Simulation summary

MnZn (1 1 0) surface [Pm-3m], 10.4-Å-thick slab | DFT (PBEsol) | work function: 4.77 eV